Simulation summary

crystal & space group & system & method & change of the net moment by a vacancy [μB] \\
\hline
Sr3Sc4O9 & R3 & neutral O vacancy & r2SCAN & 0.00 \\
isoferroplatinum (FePt$_{3}$) & - & neutral Fe vacancy & r2SCAN & 4.97 \\